## the reactant complex of the gas-phase ligand exchange SiH3N(CH3)2 + AlI3 → SiH3I + Al(N(CH3)2)I2, singlet
r2SCAN-D4//ωB97X-D3(BJ) results
remark: not checked against measurements
enthalpy change from the free reactants at 298 K: -132.8 kJ/mol